First-principles data

| crystal | symmetry | system | measured | functional | remark | result |
|---|---|---|---|---|---|---|
| Al4Ga3Ca | P4/mmm | - | - | HSE06 | - | lowest ω_opt(Γ) (< 0 if imaginary) 36.89 1/cm |
| Ni2Al | I4/mmm | - | - | PET-OMAD-S (machine-learned potential) | - | lowest ω_opt(Γ) (< 0 if imaginary) 202.2 1/cm |
| AlCuRh2 | P4/mmm | - | - | PBEsol | doubtful: differences from other cells or methods may come from unequal k-meshes, smearings or other settings | lowest ω_opt(Γ) (< 0 if imaginary) 96.31 1/cm |
| Na2TiCrS4 | P2/m | on the lattice of Na2TiCrSe4 | - | PBEsol | - | lowest ω_opt(Γ) (< 0 if imaginary) 84.99 1/cm |
| WSe3 | Pm-3m | biaxial ε_∥ = +1.6%, (001) plane | - | SOGGA11 | doubtful | lowest ω_opt(Γ) (< 0 if imaginary) -66.44 1/cm |
| Al2GaSb3 | I-4m2 | at 1 GPa | - | PBEsol | - | lowest ω_opt(Γ) (< 0 if imaginary) 53.50 1/cm; average lattice thermal conductivity at 300 K 30.69 W m⁻¹ K⁻¹; lattice thermal conductivity perpendicular to the c axis at 300 K 31.97 W m⁻¹ K⁻¹; mean κ_lat of the monoisotopic crystal at T = 300 K 31.34 W m⁻¹ K⁻¹ |
| YHBr2 | P6_3/mmc | biaxial ε_∥ = +1.2%, (0001) plane | - | HSE06+D3 | - | lowest ω_opt(Γ) (< 0 if imaginary) 14.18 1/cm |
| SnHgAsSb | I2_12_12_1 | - | - | PBEsol | - | lowest ω_opt(Γ) (< 0 if imaginary) 15.68 1/cm |
| Al3NiNb2 | R-3m | - | - | r²SCAN | - | lowest ω_opt(Γ) (< 0 if imaginary) 134.7 1/cm |
| Al4CO4 | Cmc2_1 | +2% axial strain in the [010] direction | unstrained Al4CO4 (orthorhombic): refractive index = 2.01 (at 589 nm, greatest principal value) | r2SCAN+D3(BJ)-ATM | - | lowest ω_opt(Γ) (< 0 if imaginary) 155.5 1/cm; orientationally averaged electronic relative permittivity ε_r,∞ 3.132; n_∞ (orientational average) 1.770 |
| Pt2CoAl | P4/mmm | - | - | PBEsol | - | lowest ω_opt(Γ) (< 0 if imaginary) 79.71 1/cm |
| Al4Li3Sr2Si | P-4m2 | - | - | PBEsol | - | lowest ω_opt(Γ) (< 0 if imaginary) 72.20 1/cm; ρ_ph(300 K) in the ab plane 29.88 μΩ cm; phonon-limited electrical resistivity ρ_c at 300 K 132.0 μΩ cm; EPC constant λ 0.614; mean free path l_e of conduction electrons at 300 K 4.480 nm |
| BiBa2SbO6 | R-3 | at 2 GPa | - | PBEsol | - | lowest ω_opt(Γ) (< 0 if imaginary) 21.89 1/cm; orientationally averaged electronic relative permittivity ε_r,∞ 5.489; n_∞ (orientational average) 2.343; optical birefringence (extraordinary minus ordinary) -0.055 |
| InGa5NPAs4 | Pmm2 | - | - | r²SCAN | - | lowest ω_opt(Γ) (< 0 if imaginary) 61.57 1/cm |
| CdSiN2 | I-42d | biaxial ε_∥ = -2.4%, (001) plane | - | LDA | - | lowest ω_opt(Γ) (< 0 if imaginary) 128.4 1/cm; orientationally averaged electronic relative permittivity ε_r,∞ 5.653; n_∞ (orientational average) 2.378; optical birefringence (extraordinary minus ordinary) -0.068 |
| CdZn2Te3 | Cmc21 | - | - | PBEsol | - | lowest ω_opt(Γ) (< 0 if imaginary) 29.03 1/cm |